DFT results

At the LDA on r2SCAN+rVV10 geometries level, an unsupported 6-cation-layer slab model of the rutile (P42/mnm) TiO$_{2}$ (101) surface (2×1 cell, with 2 NH3 taken up on each face per 50 Å² cell) (remark: not checked against measurements) shows a specific surface energy (mean of both faces, relative to the crystal and free NH3 at 0 K) of 0.3 J m-2 and a ΔE per adsorbed NH$_{3}$ with respect to the clean film (negative when adsorption is favored) of -1.656 eV. According to r2SCAN on r2SCAN+rVV10 geometries, an unsupported 4-cation-layer (010) slab cleaved from ferroelectric o-Hf$_{0.5}$Zr$_{0.5}$O$_{2}$ (Pca21) (polar axis c, Hf and Zr in alternate planes, in-plane lattice relaxed, with areas as cut, bare) (remark: not checked against measurements) has a specific surface energy (mean of both faces) of 1.9 J m-2, a ΔE$_{tot}$ w.r.t. the bulk P21/c phase of 846.0 meV per cation, a ΔE$_{bulk}$ of the parent phase relative to the m-phase (P21/c) of 54.6 meV per cation and an abs(E$_{vac}$(top face) − E$_{vac}$(bottom face)) of 0.00 eV. At the HSE06 on r2SCAN+rVV10 geometries level, a free-standing (010) film of 6 cation layers cut from polar orthorhombic (Pca21) HfO2 (polar axis c, with 1 HCl taken up on each face per 26 Å² cell) (remark: not checked against measurements) shows a specific surface energy (mean of both faces, relative to the crystal and free HCl at 0 K) of 0.8 J m-2, an E$_{form}$ from bulk monoclinic P21/c and free molecular HCl at 0 K of 279.3 meV per cation, a ΔE$_{bulk}$ of the parent phase relative to the m-phase (P21/c) of 72.4 meV per cation and a ΔE per adsorbed HCl with respect to the clean film (negative when adsorption is favored) of -1.926 eV. According to PBEsol on r2SCAN+rVV10 geometries, a freestanding (111)-oriented cubic Fm-3m ZrO$_{2}$ thin film with a thickness of 5 cation layers (at -3% biaxial strain, bare, held to its symmetry) (remark: not checked against measurements; keeps its phase only while its symmetry is held) has a specific surface energy (mean of both faces, relative to the equally strained crystal) of 0.8 J m-2, a relative energy (unstrained monoclinic P21/c bulk taken as zero) of 387.3 meV per cation and an abs(E$_{vac}$(top face) − E$_{vac}$(bottom face)) of 0.00 eV.